[PET-OMAD-S (machine-learned potential)] Sb10Se3 in R-3m, #166, Br replacing Se (6-fold site), 1 out of 12 (remark: doubtful: it includes the strain energy of another functional's geometry): substitution energy = 0.3 eV